Simulation summary

| Compound | Space group | Method | Estimated depth of Eu²⁺'s 5d level below the conduction band [eV] |
|---|---|---|---|
| fluorite-type BaBr2 | Fm-3m | r2SCAN+U, at the ground state's structure | 1.30 |
| SrAl2S4 | P21/c, #14 | r2SCAN+U, at the ground state's structure | 0.91 |
| CaCN2 | R-3m, #166 | r2SCAN+U, at the ground state's structure | 0.52 |
| CaMgSiS4 | Pnma, #62 | r2SCAN+U, at the ground state's structure | 0.48 |
| rock-salt KBr | Fm-3m | r2SCAN+U ΔSCF estimate | 0.85 |